Computed values

Calculations on the reaction Hf* + F* + C2H6(g) → Hf(C2H5)* + HF(g) at the added Hf atom (originally bonded to 6 F) on HfF4(100) with a single HfF4 unit added (1.52 nm² surface cell) with HSE06-D3(BJ)//r²SCAN+rVV10 (remark: not checked against measurements) yield a reaction energy of the ligand's uptake of 2.23 eV.
Calculations on the reaction ScCl* + F* + HCl(g) → ScCl2* + HF(g) at a top Sc atom (originally bonded to 5 F) on ScF3(100) at its fivefold site (1.62 nm² surface cell) with r²SCAN+rVV10 (remark: not checked against measurements; a state may be metastable) yield a reaction energy of the ligand's uptake of 0.31 eV.
With rev-vdW-DF2//r²SCAN+rVV10, we obtain for the reaction Co(py)* + pyridine(g) → Co(py)2* (py = pyridine) at the added Co atom (originally bonded to 4 Cl) on CoCl2(10-14) with one added CoCl2 unit (1.49 nm² cell) (remark: not checked against measurements) a reaction energy of the ligand's uptake of -0.70 eV.
With RPBE//r²SCAN+rVV10, we obtain for the reaction Ir(hfac)2* + Hhfac(g) → Ir(hfac)3* + 0.5 H2(g) at the added Ir atom (originally bonded to 3 Ir) on Ir(111) with an adatom (1.59 nm² cell) (remark: not checked against measurements) a reaction energy of the ligand's uptake of 1.21 eV.
Calculations on the reaction Ga(acac)* + F* + Sn(acac)2(g) → Ga(acac)2* + SnF(acac)(g) at a top Ga atom (originally bonded to 5 F) on glassy GaF3 (1.39 nm² surface cell) with ωB97M-V//r²SCAN+rVV10 (remark: not checked against measurements; a state may be metastable; one site of one small amorphous model) yield a reaction energy of the ligand's uptake of -0.52 eV.
With RPBE//r²SCAN+rVV10, we obtain for the reaction Li* + F* + HBr(g) → LiBr* + HF(g) at a top Li atom (originally bonded to 5 F) on LiF(100) (1.18 nm² cell) (remark: not checked against measurements) a reaction energy of the ligand's uptake of 0.48 eV.
Calculations on the reaction Al* + F* + HCl(g) → AlCl* + HF(g) at a top Al atom (originally bonded to 3 O and 3 F) on fluorine-passivated α-Al2O3(0001) with 15.3 fluorine atoms per nm² (1.37 nm² surface cell) with r²SCAN+rVV10 (remark: not checked against measurements) yield a reaction energy of the ligand's uptake of 1.15 eV.
Calculations on the reaction CoCl2(PMe3)* + PMe3(g) → CoCl2(PMe3)2* at the added Co atom (originally bonded to 3 Co) on Co(0001) + adatom (1.31 nm² surface cell) with RPBE//r²SCAN+rVV10 (remark: not checked against measurements; a ligand lies nearer to the terrace than to the adatom; a state may be metastable) yield a reaction energy of the ligand's uptake of 0.13 eV.